Calculated properties

Si2N2O, struck Si lattice atom, sinoite-type lattice with c < b < a, bonded to 3 N, 1 O, 200-atom cell at 0 K, recoil direction about 3° from [-100] and 15° from a bond to a neighbour, its line 0.2 Å off the Si atom 3.1 Å ahead, one trajectory, recoil energy 27.1 eV by PBEsol on r2SCAN geometries (remark: not checked against measurements) → trajectory's peak potential energy above that of the defect-free crystal 19.85 eV
HfO2, struck O lattice atom, baddeleyite-type monoclinic phase with a < b < c and β = 99°, 192-atom cell, T = 0 K, one run, primary knock-on atom bonded to 3 Hf, launched with 22.6 eV at ~3° off [010] and 40° from head-on with a bonded neighbour, aimed to miss the O atom 2.5 Å ahead by 1.2 Å by DFT (r2SCAN) (remark: not checked against measurements) → trajectory's peak potential energy above that of the defect-free crystal 15.69 eV